First-principles data

## gas-phase DEA reaction e⁻ + TaCl → Ta + Cl⁻
r2SCAN-D4//ωB97X-D3(BJ) results
remark: not checked against measurements; a ground state's spin is unsure; an atom's spin-orbit lowering may be too small
0 K thermochemical limit for the reaction: 0.87 eV

## diamond-cubic Ge (Fd-3m), Si on Ge's site, neutral
HSE06 (partly with r2SCAN force constants) + T-matrix and Boltzmann transport results
remark: the same calculation in r2SCAN missed its lab check
lattice thermal conductivity at 300 K for a defect concentration of 1 × 10¹⁷ cm⁻³: 66.5 W/mK
lattice thermal conductivity κL (300 K, 1e18 defects/cm³): 66.4 W/mK
phonon contribution to the thermal conductivity at 300 K with 1 × 10¹⁹ defects per cm³: 65.5 W/mK
phonon thermal conductivity at 300 K and a defect density of 1 × 10²⁰ cm⁻³: 58.8 W/mK
κph (T = 300 K, n_def = 1 × 10²¹ cm⁻³): 38.1 W/mK